Simulation summary

the vapor-phase ligand metathesis of Ru(CH3)F4 with Al(CH3)3 giving Ru(CH3)2F3 and Al(CH3)2F was studied in ωB97X-D3(BJ), where its distance between the Ru and F atoms of the reacting bond in the first reactant equals 1.84 Å, its first-reactant Mayer bond order for the Ru–F bond that undergoes reaction equals 0.87, its q_Hirshfeld(Ru) in the first reactant equals 0.89 e, its second reactant's reacting Al–C bond length equals 1.96 Å, its Mayer bond order of the reacting Al-C bond in the second reactant equals 1.05 and its Hirshfeld charge on Al in the second reactant equals 0.59 e. the reactant-side complex (gas-phase protolysis, Ru(OH)F4 + H2O → Ru(OH)2F3 + HF) (on the quartet potential energy surface) was studied in ωB97X-D3(BJ), where its r(Ru–F) of the scissile bond equals 1.86 Å, its Mayer bond order of the Ru–F bond broken in the reaction equals 0.82, its r(H–O) of the scissile bond equals 0.97 Å, its Mayer bond order of the H–O bond broken in the reaction equals 0.95, its Ru-O bond distance (bond that forms during the reaction) equals 2.16 Å and its bond order (Mayer) of the Ru–O bond formed on going from reactants to products equals 0.40. the reactant-side complex (gas-phase ligand exchange, RuF5 + SiH(CH3)3 → RuHF4 + SiF(CH3)3) (on the quartet potential energy surface) was studied in ωB97X-D3(BJ), where its r(Ru–F) of the scissile bond equals 1.85 Å, its Mayer bond order of the Ru–F bond broken in the reaction equals 0.80, its r(Si–H) of the scissile bond equals 1.58 Å, its Mayer bond order of the Si–H bond broken in the reaction equals 0.48, its Ru-H bond distance (bond that forms during the reaction) equals 1.76 Å and its bond order (Mayer) of the Ru–H bond formed on going from reactants to products equals 0.41.